CrMoP$_2$ [P-6m2, no. 187] was studied in DFT (r2SCAN), where its formation energy equals -0.5 eV atom⁻¹. Ni$_3$Co$_5$ [Pn-3m, no. 224] was studied in DFT (r2SCAN), where its theoretical density equals 9.00 g/cm3, its energy relative to competing phases equals 59 meV atom⁻¹, its cohesion energy equals 4.66 eV atom⁻¹ and its electronic density of states at the Fermi level N(E$_F$) equals 0.97 per eV per atom. RuMg$_3$O$_5$ [Cmme, no. 67] was studied in r2SCAN+U, where its theoretical density equals 4.44 g/cm3 and its energy relative to competing phases equals 13 meV atom⁻¹. Fe3CoAl4 [R3] (no spin) was studied in DFT (r2SCAN), where its theoretical density equals 5.83 g/cm3, its cohesion energy equals 4.14 eV atom⁻¹ and its electronic density of states at the Fermi level N(E$_F$) equals 1.098 per eV per atom. Within r2SCAN+U, VNb$_2$O$_5$ [P2$_1$/c, no. 14] is found to have a net magnetic moment μ of 0.0 μB per atom. Within r2SCAN+rVV10, the (13-41) face of indium trihydroxide [R-3, no. 148] is found to have a γ$_{surf}$ of 1.0 J/m^2. Within r2SCAN+rVV10, Al$_2$CoSe$_4$ [I-42m, no. 121] is found to have a net magnetic moment μ of 0.0 μB per atom. Within DFT (r2SCAN), the (11-22) face of Zr$_3$O [P6$_3$22, no. 182] is found to have a WF of 3.2 eV.